DFT results

Task: estimate the PBEsol result for Si: the Si(001) surface with 1 Cl and 2 H added, structure 2792e0.
Answer: energy relative to the starting structure -5.93 eV